## TiSn₃S₈ (space group R-3m)
GAM results
me*: 0.77 m_0

## NbOIBr₂ (space group C2)
optB88-vdW results
me*: 3.71 m_0

## Ce₂N₂Te (space group P-3m1)
WC results
me*: 1.77 m_0

## LuNbO4 (space group P4/nbm)
r2SCAN+D3(BJ)-ATM results
me*: 3.29 m_0

## LiZnPO₄ (space group I-4)
r2SCAN+D3(BJ)-ATM results
me*: 0.53 m_0

## Na₂CdSnSe₃S (space group P1)
r2SCAN+D3(BJ) results
me*: 0.28 m_0

## Ba₃Y₄O₉ (space group R-3)
DFT (LDA) results
me*: 0.45 m_0

## Hf₂PtS₆ (space group P-3m1)
r2SCAN+D3(BJ) results
me*: 0.59 m_0

## Li₄CaSb₂ (space group R-3m)
hybrid DFT (HSE06) results
me*: 0.34 m_0

## Li₂HgPbTe₄ (space group I-42m)
DFT (r2SCAN) results
remark: doubtful: the gap is so narrow that the bands may be inverted
me*: 0.17 m_0

## HgSiSbH (space group P3m1)
MN15-L results
me*: 0.31 m_0

## MgZrIrIn (space group F-43m)
DFT (PBEsol) results
me*: 1.07 m_0

## MgCdHgSe3 (space group Cm)
DFT (PBEsol) results
me*: 0.07 m_0

## Mg₂PbSiP₄ (space group I-4)
rVV10 results
me*: 0.35 m_0

## MgAg2SiTe4 (space group I-4)
AK13 results
remark: doubtful
me*: 0.29 m_0

## Ca₂SiSe₂S₂ (space group Cc)
DFT (PBEsol) results
me*: 0.60 m_0

## YLuF₂Cl₄ (space group C2)
DFT (r2SCAN) results
remark: doubtful
me*: 2.30 m_0

## In₃Ga₄SbAs₆ (space group Cm)
hybrid DFT (HSE06) results
me*: 0.03 m_0

## CaMgPd₂O₆ (space group Amm2)
DFT (LDA) results
me*: 0.96 m_0

## CaSn₂Se₃ (space group Immm)
DFT (LDA) results
me*: 0.15 m_0

## BaPbS₂ (space group Pm)
DFT (PBEsol) results
me*: 0.30 m_0

## Tl₂Sn₂S₃ (space group C2/m)
mBEEF results
remark: doubtful
me*: 0.25 m_0

## BaSrSi4 (space group F-43m)
WC results
me*: 0.20 m_0

## RbK₂Ag₃Sb₂ (space group R-3m)
HLE16 results
me*: 0.47 m_0

## TlMgZnBO₃Br₂ (space group R3)
DFT (r2SCAN) results
me*: 0.54 m_0

## Cd₂Si₂P₃As (space group C2)
DFT (r2SCAN) results
me*: 0.34 m_0

## NaLi3Zn2Ge2Se8 (space group P1)
DFT (PBEsol) results
remark: doubtful
me*: 0.29 m_0

## NaTlI₂ (space group R3m)
r2SCAN+SOC results
me*: 0.70 m_0

## BaCa₂I₅Br (space group Cm)
DFT (r2SCAN) results
remark: doubtful
me*: 0.73 m_0

## ordered In₀.₈Al₀.₂P (space group R3m)
DFT (PBEsol) results
me*: 0.08 m_0

## K2PI5 (space group I4mm)
DFT (r2SCAN) results
me*: 0.51 m_0

## BaSrAuSb (space group F-43m)
TM results
me*: 0.16 m_0